Calculated properties

hydroxylated bixbyite In₂O₃(111) with 3.4 bridging OH/nm², reaction OH* + N2H4 → NHNH2* + H2O (surface group's replacement), 1.78 nm² cell by r²SCAN+rVV10 (remark: not checked against measurements; the barrier may be largely the molecule's release from another site) -> surface reaction barrier from the adsorbed reactant, E_act 0.88 eV, ETS − E(separated reactants) -0.57 eV, reverse reaction barrier relative to the adsorbed product state 0.46 eV, max(Ej − Ei) over all states i and later states j of the reaction path, including the desorbed state 1.13 eV
a single Ta adatom on diamond(111), with one H on each top C atom by r²SCAN+rVV10 (remark: this method missed its lab check on metal adatoms) -> adatom adsorption energy, E_ads = E(slab+atom) − E(slab) − E(atom) -0.319 eV
reaction H₂O₂ + Si(OH)(GeH₃)₂(SiH₃) → H₂O + Si(OH)(GeH₃)(SiH₃)(OGeH₃) in aqueous solution, undissociated molecules at 1 mol/L in pure water, no explicit solvent by ωB97M-V/SMD//B3LYP-D4 (remark: checked against only a few measurements) -> ΔG of reaction (25 °C) -444.9 kJ/mol, ΔrE (electronic) -458.8 kJ/mol
reaction Zr(CH3)CpCl2* + H* → ZrCpCl2* + CH4* on Al-terminated D023-ZrAl3(110) by harmonic transition-state theory on RPBE//rev-vdW-DF2 -> base-10 logarithm of the per-site forward rate constant in s⁻¹ at 200 °C and unit coverages 4.7, base-10 logarithm of the per-site forward rate constant in s⁻¹ at 300 °C and unit coverages 6.1, base-10 logarithm of the per-site forward rate constant in s⁻¹ at 400 °C and unit coverages 7.1, log10 of the reverse reaction rate per site in s⁻¹ at unit coverages and 300 °C -5.3
Sr/Hf co-doped zinc-blende GaN (12.5% Sr and 12.5% Hf, as fractions of cation sites), stress-free, one quasi-random Ga36Sr6Hf6N48 cell by r²SCAN+rVV10 (remark: not checked against measurements; sensitive to the k-mesh or electronic state) -> energy relative to the wurtzite phase 40.3 meV per formula unit
amorphous phase of In-Ga-Zn-O with 3:2:1 cation stoichiometry, O atom (bonded to 2 In and 2 Ga; 3.66 Å from the defect) at an O vacancy (charge 0; the missing O was bonded to 3 In and 1 Ga; nearest metals Ga at 1.6 Å, In at 2.0 Å, In at 2.6 Å, In at 2.6 Å and In at 3.6 Å) by HSE06 on r²SCAN geometries (remark: such values missed their lab check; a learned potential made the glass) -> ¹⁷O quadrupole coupling C_Q (eQV_zz/h) 1.86 MHz
zircon-type HfSiO₄, Hf-site Mn, charge 0, spin 3/2, about C2v symmetry, nucleus: Mn with 6 O at 1.91 to 2.11 Å, part of the defect and with the most spin by DD-PBE0 on HSE06 geometries (remark: transition-metal guests' couplings missed their lab check; the orbital term is left out, and may be large) -> isotropic part of the manganese-55 hyperfine interaction -143 MHz, uniaxial hyperfine parameter b of manganese-55 (defined by A∥ = a + 2b) 5.80 MHz
monoclinic HfO2 (space group P21/c), C on O's site next to Zr on Hf's site, charge +1, spin 1/2, on the O site with 3 Hf at a mean 2.08 Å, about C1 symmetry, nucleus: O with 1 C at 1.45 Å, 2 Hf at 2.21 Å and 1 Zr at 2.22 Å, 1.45 Å from the atom with the most spin by HSE -> smallest-magnitude principal value of the ¹⁷O hyperfine tensor -0.07 MHz, intermediate-magnitude principal value of the ¹⁷O hyperfine tensor 1.72 MHz, largest-magnitude principal value of the ¹⁷O hyperfine tensor -35.2 MHz, core contribution to the ¹⁷O Fermi contact term 8.61 MHz
hydroxylated w-ZnO(10-10), 3.0 OH_t + 3.0 OH_b + 3.0 H₂O per nm², N atom (in C6H18N3Sn; bonded to 2 C and Sn; accepting an H bond from O) of the adsorbed product of the step O-H* + Sn(NMe2)4 → O-Sn(NMe2)3* + HNMe2, coverage 0.75 per nm² by r²SCAN on r²SCAN+rVV10 geometries (remark: the product may have lower forms) -> ground-state Bader charge of N -1.23 e, Bader charge on core-ionised N, counting the hole's positive charge -1.18 e, Bader electrons gained by the adsorbate upon core-hole creation (overestimates the charge transfer) 0.20
rutile TiO2 (space group P42/mnm), Os on Ti's site, charge 0, spin 1, about D2h symmetry, nucleus: Os with 6 O at 1.95 to 2.01 Å, part of the defect and with the most spin by PBEsol on HSE06 geometries -> Voronoi spin population of the atom 1.215 electrons
4H-SiC (space group P63mc), Sc on Si's site next to interstitial C, on the quasi-cubic site of Si, net spin 0 μB at charge -1 and 1 μB at charge -2 by HSE (remark: such values missed their lab check) -> FWHM at 0 K of the luminescence from hole capture by a centre of charge -2 0.41 eV
Zr migration along the fcc Al Σ11 (113)[1-10] symmetric tilt GB by r²SCAN (remark: this method missed its lab check) -> energy of Zr in the substitutional position above its ground-state configuration there 0.00 eV, excess energy of the Zr_Al–V_Al defect complex over the most favorable Zr state there 0.62 eV
alpha-quartz SiO₂, Si-site P complexed with Si-site P, net spin 1 μB at charge +1 and 0 μB at charge 0 by DD-r²SCAN (remark: one charge is never the lowest (negative U); one vibration describes it poorly; such barriers missed their lab check, and real ones can be far lower) -> height of the crossing point above the initial-state minimum in the configuration coordinate diagram, electron capture at q = +1 0.82 eV, Marcus barrier for electron capture in charge state +1 0.70 eV, Eb (Marcus), hole capture, q = 0 0.90 eV
gaseous Co(SiCl3), name: (trichlorosilyl)cobalt by G0W0@ωB97X-D3(BJ)//ωB97X-D3(BJ) (remark: not checked against measurements) -> electron binding energy of occupied level 7, numbered downward from the highest with degenerate levels taken together 11.0 eV, electron binding energy of occupied level 8, numbered downward from the highest with degenerate levels taken together 11.1 eV, electron binding energy of occupied level 9, numbered downward from the highest with degenerate levels taken together 11.3 eV, electron binding energy of occupied level 10, numbered downward from the highest with degenerate levels taken together 11.3 eV, electron binding energy of occupied level 11, numbered downward from the highest with degenerate levels taken together 12.0 eV, electron binding energy of occupied level 12, numbered downward from the highest with degenerate levels taken together 12.0 eV
m-ZrO₂, O-site N complexed with O-site N, charge -1, spin 1/2, on the O site with 4 Zr at a mean 2.21 Å and the O site with 4 Zr at a mean 2.21 Å, about Ci symmetry, nucleus: Zr with 6 O at 2.05 to 2.30 Å and 1 N at 2.18 Å, 2.18 Å from the atom with the most spin, mean of 2 alike by DD-PBE0 on HSE06 geometries (remark: this charge is never the stable one; the isotropic part lacks core polarization) -> Zr-91 spin-dipolar hyperfine constant A_dip (A∥ = A_iso + 2A_dip) -2.67 MHz
cleavage of the Si-N bond in SiF₃-N(SiH₃)₂ (Si3N4 cluster model) by aqueous HF in the presence of acetic acid, 3 further explicit waters, etchant at 1 mol/L, its parts already together, associative path by ωB97M-V/SMD//B3LYP-D4 (remark: this method missed its lab check; another of the molecules may react from a side branch more easily; ωB97M-V's Si-N barriers are far below those from measured etch rates) -> overall free-energy barrier ΔG‡ (25 °C, largest climb from the reactants or any earlier minimum) 30.5 kJ/mol, log₁₀(k_TST/s⁻¹) per bond (25 °C, [preassociated etchant] = 1 M) 7.5
Ir(111), with a quarter layer of O in fcc hollows (2×2), band of the scissor of CH2 bonded to two C (the higher in wavenumber of 2 such; one mode per cell) at the reacting site after the step Ru(EtCp)2 → C14H17Ru* + H* (Ru(EtCp)2 dissociates at a C-H bond of an ethyl's CH3), 1.0 nm² cell by GGA-PBEsol (remark: such values missed their lab check in r2SCAN+rVV10; the product may have lower forms) -> harmonic vibrational frequency 1386 cm-1
SiO2 on the polar faces of Al0.25Ga0.75N, Ga dangling bond (backed by three N) with added F (charge 0; at the interface at the metal face (0001) of Al0.25Ga0.75N; nearest its centre are F at 1.6 Å, Ga at 1.6 Å and O at 1.8 Å) in a stack by PBEsol on HSE06 geometries (remark: atoms' shifts narrowly missed their lab check; one small model of the interface; the passivant doesn't stay bonded at the defect; the defect has rebonded away from its first site) -> defect-induced Ga 2p BE shift in the initial-state approximation (one atom, 1.6 Å from the defect center) 0.77 eV, defect-induced O 1s BE shift in the initial-state approximation (one atom, 1.8 Å from the defect center) 1.13 eV, defect-induced N 1s BE shift in the initial-state approximation (one atom, 1.8 Å from the defect center) -0.34 eV, defect-induced Al 2p BE shift in the initial-state approximation (one atom, 1.9 Å from the defect center) -1.25 eV, defect-induced N 1s BE shift in the initial-state approximation (one atom, 2.5 Å from the defect center) 0.53 eV, defect-induced Ga 2p BE shift in the initial-state approximation (one atom, 2.8 Å from the defect center) 0.55 eV
molybdenum nitride MoN (space group Pnma), migration of the O interstitial, at rest O takes a site of N and pushes that atom out, in the slowest direction, along [100] by RPBE + harmonic transition-state theory on rescaled r²SCAN geometries and vibrations (remark: not checked against measurements; the lowest interstitial has a host atom off its site, which may take a high barrier to reach; in the undisturbed crystal it would dissolve less, bind to vacancies much more strongly and perhaps move faster; the small cell strains the saddle, raising its energy; one saddle of the network is mostly a move of host atoms, with an assumed prefactor; one hop wasn't confirmed by a DFT saddle, so a barrier may be higher; a lower path may have been missed; most of the impurity would be trapped at vacancies, so a measured diffusivity would be lower; reaching this path from the most stable site may cost more) -> log10 of the diffusion coefficient in m²/s at 100 °C -49.9, log10 of the diffusion coefficient in m²/s at 400 °C -30.8, log10 of the diffusion coefficient in m²/s at 800 °C -21.9, diffusion activation energy Q (from the slope of the Arrhenius plot at 400 °C) 3.18 eV, log10 D0 (D0 in m²/s, T = 400 °C) -7.0
decomposition of surface-bound CH₃OH to surface-bound CH₃O and H on Mo(321) with 3.0 coadsorbed (CH₃)₃CN per nm², 1.67 nm² cell by rev-vdW-DF2 (remark: this method missed its lab check on clean surfaces' barriers; the layer has a lower arrangement that the search missed; the search may have missed a lower arrangement of the layer; the clean surface's cell may differ in width) -> transition-state energy relative to that on the clean surface, both referenced to the gas phase 0.20 eV
Pd(111) (clean surface), Si atom (bonded to N and 3 C) of intact adsorbed SiMe3(NMe2), coverage 0.95 per nm² by RPBE ΔSCF on r²SCAN+rVV10 geometries (remark: its lab check passed, but had no case like this) -> Si 2p3/2 BE (vs. EF, one-point calibration to experiment) 100.65 eV
bilayer of GaSe-type Ga2SeTe (Te-Ga-Ga-Se from the bottom) on ZrSe2 in AbC CaaC stacking, sites lettered from the bottom, anions in capitals, strained to a common lattice by rev-vdW-DF2 (remark: not checked against measurements; rough, as the gap is nearly or fully closed) -> potential step (top vacuum minus bottom vacuum) 14.6 mV
gallium arsenide GaAs (space group F-43m), ordered alloy formed by replacing 1 out of every 8 Ga atoms with Sn, neutral Ga7SnAs8 cell of symmetry F-43m, in tension along [111], other stresses relaxed by GGA-PBEsol -> Cauchy stress at 1% tensile strain 0.63 GPa, Cauchy stress at 2.5% tensile strain 1.93 GPa, Cauchy stress at 5% tensile strain 4.12 GPa, Cauchy stress at 7.5% tensile strain 6.33 GPa, Cauchy stress at 10% tensile strain 8.23 GPa, Cauchy stress at 12.5% tensile strain 9.71 GPa
beta-Ga2O3 (space group C2/m), Ca on Ga's site next to In on Ga's site, charge 0, spin 1/2, on the Ga site with 6 O at a mean 2.00 Å and the Ga site with 6 O at a mean 2.00 Å, about C1 symmetry by DD-PBE0 on HSE06 geometries -> total net spin on calcium atoms 0.00 electrons, total net spin on gallium atoms -0.01 electrons, total net spin on indium atoms 0.00 electrons, total net spin on oxygen atoms 1.01 electrons
Ti₂CN (space group I4₁/amd), one F atom captured by the C monovacancy, F next to 6 Ti, one N atom moved from its own site to a site of C by r²SCAN -> d_min(F-Ti) 2.29 Å, off-centre distance of fluorine from the closest ideal nitrogen site (vacated) 0.03 Å
orthorhombic (Pca2_1) Hf₀.₅Zr₀.₅O₂(111) ferroelectric capacitor with Ru(0001) electrodes at zero bias, 6 cation planes thick, ordered alloy, hcp Ru strained to fit the film, abrupt single-domain model, polarization counted from cubic fluorite, with Hf in place of all the outermost cations at its top interface, polarized away from the top interface by r²SCAN+rVV10 (remark: not checked against measurements) -> n-type Schottky barrier shift at the top interface with respect to the stoichiometric case -0.06 eV
titanium carbide TiC (space group Fm-3m), migration of the Fe interstitial by PBEsol on r²SCAN geometries (remark: not checked against measurements) -> activation energy for migration in three dimensions 0.60 eV, transition-state solution energy of Fe, highest saddle, vs. elemental bulk Fe 6.47 eV
antiparallel bilayer of GaSe-type AlS on HfS2 midway between AbC AccA and AbC BaaB stacking, sites lettered from the bottom, anions in capitals, strained to a common lattice by rev-vdW-DF2 (remark: not checked against measurements) -> energy relative to AbC AccA stacking 18.26 meV per unit cell, interlayer separation measured between the facing planes of atoms 3.177 Å, potential step (top vacuum minus bottom vacuum) 56.0 mV
reaction [CH3][N]1[SiH2]2[N]([CH3])[C]12[CH3]* → cyclo[C(CH3)N(CH3)SiH2N(CH3)]* on Ni/Si-terminated NiSi(010) (axes b < a < c) by optB88-vdW//rev-vdW-DF2 (remark: the same calculation in rev-vdW-DF2 missed its lab check; a bond is so stretched that an adsorbate may be little more than its pieces; further bonds break past the saddle) -> energy barrier for the surface reaction from the adsorbed initial state 0.38 eV
amorphous InZnO_x (In/Zn = 5/1), O atom (neighbours In at 2.11 Å (which has 5 O), In at 2.16 Å (6 O), In at 2.31 Å (6 O), In at 2.36 Å (6 O)), defect-free, quenched sample 3, 1 eV broadening, energy scale calibrated to ZnO's measured peak by LAK with a full core hole on r²SCAN geometries (remark: such values missed their lab check; a learned potential made the glass) -> O K-edge absorption threshold (taken at a cross-section of 0.25 Mb) 531.36 eV, centroid energy of the O K-edge absorption spectrum between 528 and 548 eV 538.04 eV, photon energy of the 1st of 3 absorption maxima at the oxygen K edge 533.8 eV, position of the 2nd of 3 oxygen K-edge absorption peaks 538.2 eV, E_peak (O K-edge absorption, peak 3 of 3) 543.9 eV
Si(100)-(2×1), with one F on each dimer atom, etch step (*Si)2(*SiF)SiF + HF(g) → (*Si)2SiF2 + *SiHF (HF breaking the Si-Si dimer bond; biaxially strained by +2%), 1.23 nm² cell by HSE06-D3(BJ)//r²SCAN+rVV10 (remark: r2SCAN+rVV10 missed its lab check on barriers) -> E(TS) − E(adsorbed reactants) 1.58 eV
amorphous InGaO_x (In/Ga = 1/5), O atom (neighbours Ga at 1.95 Å (which has 5 O), Ga at 2.01 Å (6 O), In at 2.07 Å (5 O), Ga at 2.26 Å (4 O); 2.57 Å from the defect) at interstitial H (charge -1; as H on metal; nearest metals Ga at 1.6 Å, In at 2.1 Å, Ga at 3.0 Å, Ga at 3.0 Å and Ga at 3.3 Å) by LAK ΔSCF on r²SCAN geometries (remark: not checked against measurements; a learned potential made the glass; usually not the lowest form at this charge; without the cell's charged background, about 0.2 eV higher per unit of positive charge) -> XPS chemical shift ΔEb of the O 1s level relative to its mean in the defect-free film -0.92 eV